Simulation summary

hybrid DFT (HSE06) predicts that Au1 Ba2 P1 (R-3m, no. 166) (remark: doubtful) has a hole mass (harmonic mean over directions) of 2.454 m_e.
DFT (PBEsol) predicts that Al2 Mg1 O6 Zr1 (P-3m1, no. 164) has a hole mass (harmonic mean over directions) of 1.979 m_e.
DFT (r2SCAN) predicts that Al3 As1 Sb2 (Pmm2, no. 25) has a hole mass (harmonic mean over directions) of 0.303 m_e.
DFT (PBEsol) predicts that Hf2 S1 Se5 Zr1 (P3m1, no. 156) has a hole mass (harmonic mean over directions) of 0.235 m_e.
DFT (r2SCAN) gives RbGaGeCl6 (P312) (remark: doubtful) a hole mass (harmonic mean over directions) of 7.295 m_e.
DFT (PBEsol) predicts that Lu1 O4 Sb1 (I4₁/a, no. 88) (remark: doubtful) has a hole mass (harmonic mean over directions) of 3.581 m_e.
DFT-LDA predicts that Al2 Ga1 N4 Sc1 (Pm, no. 6) has a hole mass (harmonic mean over directions) of 2.634 m_e.
DFT-LDA predicts that Al1 Ga3 In2 P6 (P-4m2, no. 115) has a hole mass (harmonic mean over directions) of 0.196 m_e.
DFT-LDA gives Ca2 S2 Se2 Si1 (Cc, no. 9) a hole mass (harmonic mean over directions) of 1.168 m_e.
v2-sregTM predicts that Ba2 Mg1 O6 Se1 (Fm-3m, no. 225) (remark: doubtful) has a hole mass (harmonic mean over directions) of 1.379 m_e.
r2SCAN+D3(BJ)-ATM predicts that K5 Li1 O2 Po1 (P4/mmm, no. 123) has a hole mass (harmonic mean over directions) of 2.202 m_e.
mTASK gives Na2 Pb1 S2 (P-3m1, no. 164) a hole mass (harmonic mean over directions) of 1.329 m_e.